{"formula": "Mn₃Cu", "sg": "Pmmn", "xc": "PBEsol", "remark": "doubtful", "formation energy [eV/atom]": 0.1}
{"formula": "MnFeZrGe₂", "sg": "I4̄m2", "case": "under biaxial strain of +3% in the (110) plane", "xc": "MVS", "calculated band gap [eV]": 0.0}
{"formula": "Cu2FeAlO4", "sg": "P312", "xc": "GAM", "largest spin moment on one atom [μB]": 3.998}
{"formula": "Rb₄IrO₄", "sg": "C2/m", "xc": "vdW-DF-cx", "calculated band gap [eV]": 0.3}